Computed values

PBEsol run on CrB-type nickel monoboride (remark: not checked against measurements) finished: aa component of the squared intraband plasma frequency, (ħω_p,aa)² = 17.5 eV², ħ²ω_p² (Drude, E ∥ b) = 25.4 eV², squared Drude plasma frequency (ħω_p)² along c = 31.2 eV²
PBEsol run on B33 ZrAl (remark: not checked against measurements) finished: aa component of the squared intraband plasma frequency, (ħω_p,aa)² = 34.6 eV², ħ²ω_p² (Drude, E ∥ b) = 9.93 eV², squared Drude plasma frequency (ħω_p)² along c = 11.6 eV²
r2SCAN + SOC run on ZrAu₃ (space group Pmmn), with lattice parameters ordered a < b (remark: not checked against measurements) finished: aa component of the squared intraband plasma frequency, (ħω_p,aa)² = 14.2 eV², ħ²ω_p² (Drude, E ∥ b) = 24.5 eV², squared Drude plasma frequency (ħω_p)² along c = 12.3 eV²
PBEsol run on cubic Laves phase Al₂La (space group Fd3̄m) (remark: not checked against measurements) finished: square of the Drude plasma energy, (ħω_p)² = 14.0 eV²
r2SCAN + SOC run on MgIn₃ (space group Pm3̄m) (remark: not checked against measurements) finished: square of the Drude plasma energy, (ħω_p)² = 75.0 eV²
PBEsol run on hcp metallic lead (remark: not checked against measurements; the lattice has imaginary phonons at 295 K in one or more functionals) finished: aa component of the squared intraband plasma frequency, (ħω_p,aa)² = 76.5 eV², squared Drude plasma frequency (ħω_p)² along c = 85.7 eV²
r2SCAN + SOC run on L10 PdCd (remark: not checked against measurements) finished: aa component of the squared intraband plasma frequency, (ħω_p,aa)² = 39.3 eV², squared Drude plasma frequency (ħω_p)² along c = 73.9 eV²
RPBE run on fully lithiated graphite (LiC₆) (remark: not checked against measurements) finished: aa component of the squared intraband plasma frequency, (ħω_p,aa)² = 43.7 eV², squared Drude plasma frequency (ħω_p)² along c = 4.79 eV²
RPBE run on B19 AuCd (space group Pmma) (remark: not checked against measurements) finished: aa component of the squared intraband plasma frequency, (ħω_p,aa)² = 77.2 eV², ħ²ω_p² (Drude, E ∥ b) = 68.5 eV², squared Drude plasma frequency (ħω_p)² along c = 69.6 eV²
r2SCAN + SOC run on YNi₄Si (space group Cmmm), with lattice parameters ordered a < b (remark: not checked against measurements) finished: aa component of the squared intraband plasma frequency, (ħω_p,aa)² = 14.6 eV², ħ²ω_p² (Drude, E ∥ b) = 25.2 eV², squared Drude plasma frequency (ħω_p)² along c = 18.5 eV²
PBEsol run on Pt₅AgSi (space group P4/mmm) (remark: not checked against measurements) finished: aa component of the squared intraband plasma frequency, (ħω_p,aa)² = 37.1 eV², squared Drude plasma frequency (ħω_p)² along c = 31.7 eV²
RPBE run on Ti₂Rh (space group I4/mmm) (remark: not checked against measurements) finished: aa component of the squared intraband plasma frequency, (ħω_p,aa)² = 16.4 eV², squared Drude plasma frequency (ħω_p)² along c = 9.68 eV²
r2SCAN run on β-MoB (space group Cmcm) (remark: not checked against measurements) finished: aa component of the squared intraband plasma frequency, (ħω_p,aa)² = 37.6 eV², ħ²ω_p² (Drude, E ∥ b) = 45.6 eV², squared Drude plasma frequency (ħω_p)² along c = 58.6 eV²
RPBE run on MgAlSi (space group Pnma) (remark: not checked against measurements) finished: aa component of the squared intraband plasma frequency, (ħω_p,aa)² = 12.1 eV², ħ²ω_p² (Drude, E ∥ b) = 47.0 eV², squared Drude plasma frequency (ħω_p)² along c = 35.7 eV²
RPBE run on α′-Ag₃In (remark: not checked against measurements) finished: square of the Drude plasma energy, (ħω_p)² = 65.5 eV²
RPBE run on CsCl-type RhBe (remark: not checked against measurements) finished: square of the Drude plasma energy, (ħω_p)² = 69.8 eV²